amorphous In-Ga-Zn-O (In:Ga:Zn = 2:1:3), O atom (neighbours Zn at 1.91 Å (which has 4 O), Zn at 1.91 Å (4 O), Zn at 1.96 Å (4 O), Zn at 2.30 Å (5 O); 2.58 Å from the defect) at an O vacancy (charge +2; the missing O was bonded to 1 In and 2 Zn; nearest metals Zn at 2.2 Å, Zn at 2.3 Å, In at 2.4 Å, Zn at 3.1 Å and In at 3.1 Å) by HSE06 on r2SCAN geometries (remark: such values missed their lab check; a learned potential made the glass) → C_Q (e²qQ/h) of ¹⁷O 4.41 MHz, quadrupolar asymmetry 0.37
TaN [P-6m2], WC-type structure, under a constant hydrostatic tension of 2 GPa, in tension along [2-1-10], other stresses relaxed, stress and strain counted from the hydrostatic state by RPBE → Cauchy stress at 1% tensile strain 5.07 GPa, Cauchy stress at 2.5% tensile strain 12.3 GPa, Cauchy stress at 5% tensile strain 23.2 GPa, Cauchy stress at 7.5% tensile strain 32.2 GPa, Cauchy stress at 10% tensile strain 39.6 GPa, Cauchy stress at 12.5% tensile strain 45.6 GPa
the gas-phase dissociation ReO3(NH2) → ReO3 + NH2 by r2SCAN-D4//ωB97X-D3(BJ) (remark: not checked against measurements) → BDE at 0 K 4.04 eV
bare Cu(111), N atom (bonded to 3 C, and to Cu of the surface) of intact adsorbed NMe3, coverage 1.14 per nm² by PBEsol ΔSCF on r2SCAN+rVV10 geometries (remark: its lab check passed, but had no case like this) → nitrogen 1s electron binding energy below the Fermi level after calibration against a single experimental peak 400.03 eV
low-density amorphous InGaZnO4 (5.53 g/cm³), Ga atom (bonded to 5 O; 2.78 Å from the defect) at interstitial H (charge -1; as a hydroxyl; nearest metals Ga at 2.2 Å, Zn at 2.4 Å, In at 2.7 Å, Ga at 2.8 Å and Zn at 2.9 Å) by DFT-r2SCAN (remark: not checked against measurements; a learned potential made the glass; metals trap two of the electrons, and in HSE06 such forms are almost never as stable as charge +1; includes a lasting rearrangement of the glass; without the cell's charged background, about 0.2 eV higher per unit of positive charge; with the core hole its sign may differ) → initial-state ΔBE(Ga 1s) vs. the Ga mean in the defect-free film -0.53 eV, Ga 1s binding energy shift without final-state effects, relative to the same atom in the absence of the defect -0.17 eV
polar orthorhombic (Pca21) HfO2 with Y on 12.5% of the cation sites and Nb on 12.5% of the cation sites, stress-free, one quasi-random Hf24Y4Nb4O64 cell, single domain, axis 1 the long one and 3 along the polarization as counted from fluorite by DFT-r2SCAN (remark: not checked against measurements) → C44 87 GPa, C55 78 GPa, C66 121 GPa
GaN(0001) with OH and H2O coadsorbed in a 3:1 ratio and occupying all top-layer Ga sites, band of the O-H stretch of hydrogen-bonded OH2 bonded to Ga (the 5th highest in wavenumber of 5 such; one mode per cell), simulation cell of 1.0 nm² by r2SCAN+rVV10 (remark: the slab has an unscreened polarization field) → harmonic frequency ω 2663 cm-1, ω_harm (D in place of H) 1950 cm-1
RuAl(110)/Ti(0001) coincidence interface containing interstitial hydrogen, one impurity atom per 1.26 nm², near-coincidence match of 10:18 surface cells, in-plane rotation 5.3°, misfit accommodated by straining the titanium -2.2% and -4.2% by RPBE (remark: the same calculation in r2SCAN missed its lab check; an idealized interface, with no sites tried inside the Ti; the conductor would break within itself first) → free-surface minus interface segregation energy per solute atom (Rice-Wang, negative = embrittling), with the solute on the Ti fracture surface -0.71 eV
phosphosilicate glass (PSG) with P:Si = 1:8 (Si32P4O74 model), reaction P=O + HF → P(F)-OH of one molecule with one P=O bond, at one 1.45 Å bond chosen for a low-energy saddle point, where the P under attack has 4 O neighbours and the O of the double bond has 1 P by PBE0-D3(BJ) on r2SCAN+rVV10 geometries (remark: the glass is a bond-switching model) → calculated band gap at Γ of the host cell before the molecule is added 7.79 eV, calculated Γ–Γ gap of the periodic cell at the reactant-complex geometry 7.98 eV, calculated Eg (supercell, Γ, product state) 8.04 eV
a free-standing (100) film of 6 cation layers cut from β (C2/m) Ga2O3, indexed on a 12.2 × 3.0 × 5.8 Å cell, 2×1 cell, with 2 H2O taken up on each face per 35 Å² cell by one-shot HSE06 on r2SCAN+rVV10 orbitals and geometries (remark: not checked against measurements; sensitive to the arrangement of H) → ΔIP vs. bare film (bulk VBM reference, mean of both surfaces) -1.11 eV
aqueous Si-Si bond oxidation reaction Si(SiH3)F2-SiH3 + H2O2 (cluster model of silicon), multistep oxidation in 1 M etchant with 3 extra explicit solvent waters by LC-ωPBE-D3(BJ)/SMD//B3LYP-D4 (remark: this method missed its lab check; the change with temperature is unreliable) → log10 of the reaction rate per bond in 1/s from the Eyring equation at 80 °C with 1 M etchant -0.6
free-standing (-101) slab of monoclinic (P21/c) HfO2 with 3 cation layers, pristine surface by PBEsol on r2SCAN+rVV10 geometries (remark: not checked against measurements; the film left that phase as it relaxed, and what it became depends on the search) → surface excess energy per unit area relative to the parent crystal, averaged over both sides 1.314 J/m^2, relative energy with the bulk monoclinic (P21/c) phase set to zero 948.2 meV per cation, absolute vacuum-level difference between the two surfaces 0.00 eV
amorphous SiO2 bearing 4.1 OH groups per square nanometer, Hf atom (in a molecule with no bond to the surface; bonded to 3 N and 5 C) of intact adsorbed HfCp(NMe2)3, 0.69 nm⁻² coverage by r2SCAN on r2SCAN+rVV10 geometries (remark: one small patch, and a learned potential made the glass; the surface is metastable, as it has a lower form; at best metastable, as a reacted form is lower) → Q_Bader of Hf (ground state) 2.29 e, final-state Bader charge of Hf, including the core-hole charge 2.23 e, adsorbate Bader electron gain in the core-hole state (overstates charge transfer) 0.08
AlN(10-10), with one F on each top Al and one H on each top N, after replacing 1.1 N per nm² by 3 F each, 0.93 nm² cell by HSE06//r2SCAN+rVV10 (remark: a rebuilt layer, which a real surface needn't reach) → valence band maximum of the slab's upper half relative to vacuum -8.76 eV, LUMO energy of the top half of the slab with respect to the vacuum level -3.53 eV
α-alumina [R-3c], Co interstitial defect (Co_i), net magnetization 2 μB (q = +3), 3 μB (q = +2), metastable geometry for q = +3 by HISS (remark: a lower electronic state was found) → mass-weighted displacement ΔQ between charge states +3 and +2 1.31 amu^½ Å, largest atomic displacement between the +3 and +2 charge states 0.13 Å
amorphous In-Ga oxide (In:Ga = 1:1), O atom (bonded to 1 In and 2 Ga; to 2 In and 2 Ga without the defect; 3.51 Å from the defect) at an O vacancy holding one H (charge +1; as H on metal; the missing O was bonded to 3 In and 1 Ga; nearest metals Ga at 1.8 Å, In at 2.3 Å, In at 2.4 Å, Ga at 3.2 Å and In at 3.3 Å) by DFT-r2SCAN (remark: not checked against measurements; a learned potential made the glass; without the cell's charged background, about 0.2 eV higher per unit of positive charge; with the core hole its sign may differ) → initial-state ΔBE(O 1s) vs. the O mean in the defect-free film -0.28 eV, O 1s binding energy shift without final-state effects, relative to the same atom in the absence of the defect -0.07 eV
product-side complex on the gas-phase ligand-exchange pathway from MoO2I2 + SiH(CH3)3 to MoH(O)2I + SiI(CH3)3, S = 0 by ωB97X-D3(BJ) → S_rel (298 K, 1 bar, separated reactants as zero) -147.7 J/(mol K), sum of Hirshfeld charges on the atoms of the first reactant -0.13 e
dissociation of an isolated CoCl2Br molecule into CoCl2 and Br⁻ upon capture of a free electron by ωB97M-V//ωB97X-D3(BJ) (remark: not checked against measurements) → minimum energy thermochemically required for the reaction at 0 K -2.25 eV
hexagonal BCaNi4 [P6/mmm], relaxed using the r2SCAN functional by DFT-HSE06 → ⟨vF⟩ 5.18 ×10⁵ m/s
CCHCHCCHC* dissociation into CHCCHCHC* and C* on Rh(111) with 3.0 preadsorbed I atoms per nm², A = 1.01 nm² by harmonic transition-state theory on RPBE//rev-vdW-DF2 → log10(k1/s⁻¹), forward step, T = 200 °C -1.8, log10(k1/s⁻¹), forward step, T = 300 °C 0.8, log10(k1/s⁻¹), forward step, T = 400 °C 2.6, log10 of the reverse rate constant in s⁻¹ at 300 °C, per site at unit coverages 0.9
tetragonal IrO2 (iridium oxide) [P4_2/mnm], migration of the Cu interstitial by RPBE on r2SCAN geometries (remark: not checked against measurements; a structure wasn't relaxed in its final electronic state) → Em along [001] 0.07 eV, barrier to long-range 3D migration 2.42 eV, transition-state solution energy of Cu, highest saddle, vs. elemental bulk Cu 3.16 eV
Si vacancy (V_Si) near the interface of a coherent Si0.75Ge0.25 film on Si(001), 7.6 Å into the Si0.75Ge0.25 from interface 1, at a site bonded to 1 Ge + 3 Si, Fermi level at the VBM of Si0.75Ge0.25, against Si by DFT-HSE06 (remark: one site in one model; not checked against measurements) → E_form(q = +2) 4.06 eV, E_form(q = +1) 3.86 eV, E_form(q = 0) 3.73 eV, E_form(q = -1) 4.30 eV, E_form(q = -2) 5.05 eV
substitutional Mo at a lattice site 1.9 Å below the ferromagnetic Co(0001) surface by RPBE on rescaled rev-vdW-DF2 geometries (remark: the same calculation in rev-vdW-DF2 missed its lab check on pure metals) → energy to replace one cobalt atom with molybdenum, using solid molybdenum and ferromagnetic solid cobalt as reservoirs 0.69 eV, energy of segregation from the corresponding site 4.0 Å deep to this site (negative if favorable) -0.02 eV
lone Y atom on free-standing defective graphene with a two-atom vacancy, adsorption configuration, supercell of 70 atoms excluding the adatom by r2SCAN+rVV10 → φ on the metal-atom side 3.45 eV
product-side complex on the gas-phase ligand-exchange pathway from ScCl3 + SiH2I2 to ScCl2I + SiH2ClI, S = 0 by PW6B95-D3(BJ)//ωB97X-D3(BJ) (remark: not checked against measurements) → relative enthalpy ΔH at 298 K (isolated reactants taken as zero) -72.6 kJ mol⁻¹
amorphous TiO2 surface bearing 4.1 OH groups per nm², tricarbonyl(1,3-cyclohexadiene)ruthenium adsorbed, supercell area of 1.46 nm² by transition-state theory on rev-vdW-DF2//r2SCAN+rVV10 (remark: not checked against measurements; one patch of a glass that a learned potential made) → Arrhenius activation energy for molecular desorption (250 °C) 0.70 eV, log10 of the rate constant for non-dissociative desorption in s⁻¹ at 150 °C 9.8, log10 of the rate constant for non-dissociative desorption in s⁻¹ at 250 °C 11.4, log10 of the rate constant for non-dissociative desorption in s⁻¹ at 350 °C 12.4
clean TiN(100) surface, C atom (bonded to 3 H and O) of intact adsorbed MeOH, 0.86 nm⁻² coverage by RPBE ΔSCF on r2SCAN+rVV10 geometries (remark: its lab check passed, but had no case like this) → carbon 1s electron binding energy below the Fermi level after calibration against a single experimental peak 287.69 eV
reaction Ru(PF3)* → Ru* + PF3* on Ru(0001) precovered with 5.9 CO per nm², A = 1.02 nm² by harmonic transition-state theory on r2SCAN+rVV10//rev-vdW-DF2 (remark: the same calculation in rev-vdW-DF2 missed its lab check on clean surfaces' barriers) → log10(k1/s⁻¹), forward step, T = 200 °C 10.2, log10(k1/s⁻¹), forward step, T = 300 °C 10.6, log10(k1/s⁻¹), forward step, T = 400 °C 10.8, log10 of the reverse rate constant in s⁻¹ at 300 °C, per site at unit coverages 9.1
dissociation of adsorbed SiH(CH3)2 into adsorbed Si(CH3)2 and H on W(110) by optB88-vdW//rev-vdW-DF2 (remark: the same calculation in rev-vdW-DF2 missed its lab check) → activation energy (Ea) relative to the adsorbed reactant state 0.18 eV
H_i in a-Ga-Zn-O (Ga:Zn = 5:1), site mean by HSE06 (relaxed in HSE06) (remark: a learned potential made the glass; not checked against measurements; leaves out levels buried in the valence band, so may be too shallow; some of its traps are shallow in r2SCAN, and may ionise in a larger cell) → filled Kohn-Sham defect level relative to the conduction band minimum (charge -1, as a hydroxyl beside two trapped electrons) -2.01 eV
D019 Al3Y [P6_3/mmc] by r2SCAN + spin-orbit coupling (remark: not checked against measurements) → (ρ₀λ)_a, constant mean free path 26.5 ×10⁻¹⁶ Ω m², c-axis ρ₀λ figure of merit in the constant-mean-free-path approximation 11.0 ×10⁻¹⁶ Ω m², directionally averaged resistivity–mean free path product, constant-λ approximation 18.0 ×10⁻¹⁶ Ω m²
amorphous In-Ga-Zn oxide (In:Ga:Zn = 4:2:3), O atom (bonded to 3 In and 1 Zn at 2.01 to 2.24 Å), defect-free, quenched sample 5 by LAK on r2SCAN geometries (remark: such values missed their lab check; a learned potential made the glass) → C_Q (e²qQ/h) of ¹⁷O 1.81 MHz